Computed values

monoclinic ordered MgAg2Sn0.5Ge0.5Se4 [C2] by HSE06 → lowest photon energy hν with α ≥ 10 μm⁻¹ 2.415 eV, reflectivity at 589 nm 24.27 %, refractive index at 589 nm 2.911, absorption index k at 589 nm 0.283, refractive index at 193 nm 2.470, absorption index k at 193 nm 1.341
monoclinic tin lead oxide Sn3Pb3O8 [Pm] by r2SCAN → lowest photon energy hν with α ≥ 10 μm⁻¹ 1.742 eV, reflectivity at 589 nm 21.29 %, refractive index at 589 nm 2.578, absorption index k at 589 nm 0.547, refractive index at 193 nm 2.077, absorption index k at 193 nm 1.635